Calculated properties

compound	space group	functional	remark	net magnetic moment μ [μB/atom]
KAuBr<sub>4</sub>	P2<sub>1</sub>/c	r2SCAN+rVV10	-	0.00
Ta<sub>3</sub>TeI<sub>7</sub>	P3m1	vdW-DF-cx	-	0.00
EuMg<sub>2</sub>SbO<sub>6</sub>	R3	DFT-r2SCAN	-	0.60
W<sub>2</sub>Os<sub>4</sub>GaSb	P4/mmm	DFT-r2SCAN	the magnetic order is undecided	0.15
HfFe<sub>2</sub>Be	I4/mmm	DFT-r2SCAN	-	0.00
LiBaBr<sub>3</sub>	P2<sub>1</sub>	BEEF-vdW	-	0.00
MnFeO<sub>2</sub>	P4/mmm	r2SCAN+U	-	0.00
YCo<sub>2</sub>B<sub>6</sub>	Cmmm	DFT-r2SCAN	-	0.11
GdScSi	I4/mmm	DFT-r2SCAN	-	2.69
Cs2MoO2S2	C2/c	r2SCAN+rVV10	-	0.00
LiNbN<sub>2</sub>	R-3m	DFT-r2SCAN	-	0.00
ordered K<sub>0.5</sub>Na<sub>0.5</sub>Se	P6<sub>3</sub>/mmc	r2SCAN+rVV10	-	0.00
Be<sub>4</sub>BN	P4/mmm	DFT-r2SCAN	-	0.00
K2Mn4GeS3	Amm2	DFT-r2SCAN	-	0.00
Tc<sub>2</sub>OsC	P-3m1	DFT-r2SCAN	-	0.00
RbCuF<sub>4</sub>	P4<sub>2</sub>/m	PBE0	-	0.00